According to DD-PBE0 on HSE06 geometries, a nearest-neighbor Fᵢ–Sc_Si pair in 4H-silicon carbide (4H polytype, charge -1, spin 1/2, on the quasi-cubic site of Si, about C1 symmetry, nucleus: Si with 1 F at 1.88 Å and 4 C at 1.89 to 1.97 Å, 1.92 Å from the atom with the most spin) (remark: this charge is never the stable one; the isotropic part lacks core polarization) has a ²⁹Si isotropic hf coupling (Axx + Ayy + Azz)/3 of 24.7 MHz and an axial component b of the ²⁹Si hyperfine tensor (A∥ = a + 2b) of -0.60 MHz.

According to PBE0-D3(BJ)/SMD//B3LYP-D4 with no outer waters and a literature proton hydration energy, the aqueous half-reaction [Ru(NH3)5(H2O)2]⁴⁺ + e⁻ ⇌ [Ru(NH3)5(H2O)]³⁺ + H2O (remark: the same calculation in ωB97M-V/SMD missed its lab check; the method's mean absolute error on like measurements is 0.38 V) has a standard half-cell reduction potential versus SHE of 2.67 V.

According to DD-r2SCAN, a nearest-neighbor Sn_In–Mg_In pair in zinc-blende indium(III) phosphide (in its lowest form at each charge) has a lowest eigenvalue of the elastic dipole tensor in charge state 0 (positive for lattice expansion) of -1.2 eV, an intermediate eigenvalue of the elastic dipole tensor in charge state 0 (positive for lattice expansion) of -1.1 eV and an elastic dipole tensor, max. principal value (q = 0, > 0 for expansion) of -0.9 eV.

According to HSE06-D3(BJ)//r2SCAN+rVV10 with a CCSD(T) cluster correction, the etch step (*Ge)GeH3 → *GeH + GeH2(g) (GeH2 leaving; once the site has reacted with 2 H2) on hydrogen-terminated germanium (111) with one Ge-H bond per top-layer atom (1.25 nm² cell) (remark: r2SCAN+rVV10 missed its lab check on barriers; a lower path may exist; the products lie above the transition state; the saddle covers only part of the step) has an activation energy Ea of 1.63 eV and a max(E_later − E_earlier) over all pairs of states on the reaction pathway, desorption included of 1.86 eV.